{"compound": "Al1 Co1 Nd2 O6", "space_group": "No. 148", "method": "r2SCAN+U", "B0 [GPa]": 209}
{"compound": "Li4 Na5 S12 Ta3", "space_group": "No. 121", "method": "r2SCAN", "B0 [GPa]": 27}